First-principles data

When Ba₃Mg₃Pd₃Zn₂Cd (Cm) is calculated with r2SCAN+SOC (remark: doubtful: it includes the strain energy of another functional's geometry), the ΔH_mix relative to BaMgPdZn (R3m) and BaMgPdCd (R3m) is 1.932 meV per atom.